PBEsol run on AuAgCuZn [F-43m] finished: stiffness matrix element C44 = 74.63 GPa, ħω_p (directional average) = 8.997 eV, directionally averaged resistivity–mean free path product = 7.764 10⁻¹⁶ Ω m², ν_H = 0.418
PBEsol run on MgTiCuZn [#216] finished: stiffness matrix element C44 = 89.04 GPa, ν_H = 0.269, polycrystalline longitudinal elastic wave velocity v_l = 5.629 km/s, polycrystalline transverse sound velocity = 3.166 km/s, θ_D^el = 426.9 K
HSE06 run on Sn2GeSi5 [P3m1] finished: stiffness matrix element C44 = 41.11 GPa, ν_H = 0.223, theoretical Vickers hardness (H_v, empirical model) = 7.750 GPa, polycrystalline longitudinal elastic wave velocity v_l = 6.053 km/s, polycrystalline transverse sound velocity = 3.616 km/s, θ_D^el = 414.1 K
PBEsol run on Mg3Y3PtSi2 [#189] finished: stiffness matrix element C44 = 75.87 GPa, ν_H = 0.225, polycrystalline longitudinal elastic wave velocity v_l = 5.453 km/s, polycrystalline transverse sound velocity = 3.250 km/s, θ_D^el = 389.4 K
PET-OMat-S (machine-learned potential) run on Mg4SSeTe2 [#160] finished: stiffness matrix element C44 = 11.94 GPa, ν_H = 0.335, polycrystalline longitudinal elastic wave velocity v_l = 4.242 km/s, polycrystalline transverse sound velocity = 2.111 km/s, θ_D^el = 228.3 K
MACE-MPA-0 (machine-learned potential) run on LaNiAl4Ge2 [#166] finished: stiffness matrix element C44 = 31.59 GPa, ν_H = 0.301, polycrystalline longitudinal elastic wave velocity v_l = 5.127 km/s, polycrystalline transverse sound velocity = 2.734 km/s, θ_D^el = 336.1 K
SevenNet-0 (machine-learned potential) run on Mg6Zn2N [#123] finished: stiffness matrix element C44 = 14.13 GPa, ν_H = 0.360, polycrystalline longitudinal elastic wave velocity v_l = 4.765 km/s, polycrystalline transverse sound velocity = 2.227 km/s, θ_D^el = 285.0 K
PET-OMat-S (machine-learned potential) run on Nd2Ni2GeSi [#187] finished: stiffness matrix element C44 = 38.22 GPa, ν_H = 0.347, polycrystalline longitudinal elastic wave velocity v_l = 4.356 km/s, polycrystalline transverse sound velocity = 2.107 km/s, θ_D^el = 259.7 K
PET-OMAD-S (machine-learned potential) run on Ga2AlB2Sb5 [#160] finished: stiffness matrix element C44 = 27.73 GPa, ν_H = 0.281, theoretical Vickers hardness (H_v, empirical model) = 4.861 GPa, polycrystalline longitudinal elastic wave velocity v_l = 4.385 km/s, polycrystalline transverse sound velocity = 2.419 km/s, θ_D^el = 278.0 K
PET-OMat-S (machine-learned potential) run on RbBiTe2 [R-3m] finished: stiffness matrix element C44 = 16.31 GPa, ν_H = 0.253, polycrystalline longitudinal elastic wave velocity v_l = 2.753 km/s, polycrystalline transverse sound velocity = 1.584 km/s, θ_D^el = 153.2 K
PET-OMat-S (machine-learned potential) run on Mg3Ir2ZnSi2 [#156] finished: stiffness matrix element C44 = 67.95 GPa, ν_H = 0.246, polycrystalline longitudinal elastic wave velocity v_l = 5.317 km/s, polycrystalline transverse sound velocity = 3.086 km/s, θ_D^el = 401.6 K
PET-OMat-S (machine-learned potential) run on SrAl2Sb2 [R-3m] finished: stiffness matrix element C44 = 28.41 GPa, ν_H = 0.242, polycrystalline longitudinal elastic wave velocity v_l = 4.294 km/s, polycrystalline transverse sound velocity = 2.506 km/s, θ_D^el = 264.7 K
PET-OMAD-S+D3(BJ) (machine-learned potential) run on PSeCl [#160] finished: stiffness matrix element C44 = 12.47 GPa, ν_H = 0.271
PBEsol run on ZnTaF6 [P312] finished: stiffness matrix element C44 = 32.28 GPa, ν_H = 0.296, polycrystalline longitudinal elastic wave velocity v_l = 3.518 km/s, polycrystalline transverse sound velocity = 1.892 km/s, θ_D^el = 267.8 K
SevenNet-l3i5 (machine-learned potential) run on Zr2TiGa [#123] finished: stiffness matrix element C44 = 20.11 GPa, ν_H = 0.433, polycrystalline longitudinal elastic wave velocity v_l = 4.444 km/s, polycrystalline transverse sound velocity = 1.528 km/s, θ_D^el = 192.3 K
PET-OMat-S (machine-learned potential) run on Ti3MoGe2 [#164] finished: stiffness matrix element C44 = 36.77 GPa, ν_H = 0.345, polycrystalline longitudinal elastic wave velocity v_l = 5.721 km/s, polycrystalline transverse sound velocity = 2.786 km/s, θ_D^el = 373.6 K
MACE-MPA-0 (machine-learned potential) run on HfTi2ZrN4 [#156] finished: stiffness matrix element C44 = 119.5 GPa, ν_H = 0.245, polycrystalline longitudinal elastic wave velocity v_l = 7.476 km/s, polycrystalline transverse sound velocity = 4.343 km/s, θ_D^el = 650.6 K
SevenNet-l3i5 (machine-learned potential) run on YCuAl5 [P4/mmm] finished: stiffness matrix element C44 = 33.41 GPa, ν_H = 0.331, polycrystalline longitudinal elastic wave velocity v_l = 5.782 km/s, polycrystalline transverse sound velocity = 2.907 km/s, θ_D^el = 369.9 K
PET-OMat-S (machine-learned potential) run on V2Cu2C [#166] finished: stiffness matrix element C44 = 71.42 GPa, ν_H = 0.286, polycrystalline longitudinal elastic wave velocity v_l = 6.151 km/s, polycrystalline transverse sound velocity = 3.365 km/s, θ_D^el = 490.7 K
PET-OMat-S (machine-learned potential) run on Al2SnSe [I-42d] finished: stiffness matrix element C44 = 28.93 GPa, maximum phonon frequency at Γ (simulation cell) = 328.0 cm⁻¹, ν_H = 0.273, polycrystalline longitudinal elastic wave velocity v_l = 4.509 km/s, polycrystalline transverse sound velocity = 2.521 km/s, θ_D^el = 276.1 K
MACE-MPA-0 (machine-learned potential) run on Lu4Ti2MgZnN2 [#139] finished: stiffness matrix element C44 = 69.61 GPa, ν_H = 0.250, polycrystalline longitudinal elastic wave velocity v_l = 4.723 km/s, polycrystalline transverse sound velocity = 2.726 km/s, θ_D^el = 341.3 K
PBEsol run on BaSc2ZnSe5 [#140] finished: stiffness matrix element C44 = 26.21 GPa, ν_H = 0.314, polycrystalline longitudinal elastic wave velocity v_l = 4.212 km/s, polycrystalline transverse sound velocity = 2.193 km/s, θ_D^el = 258.9 K
PET-OMAD-S (machine-learned potential) run on BaSrNBr [#160] finished: stiffness matrix element C44 = 22.04 GPa, ν_H = 0.268, polycrystalline longitudinal elastic wave velocity v_l = 3.759 km/s, polycrystalline transverse sound velocity = 2.118 km/s, θ_D^el = 237.6 K
PBEsol run on HgZn3Se3Te [#160] finished: stiffness matrix element C44 = 19.91 GPa, ν_H = 0.324, polycrystalline longitudinal elastic wave velocity v_l = 3.711 km/s, polycrystalline transverse sound velocity = 1.894 km/s, θ_D^el = 215.4 K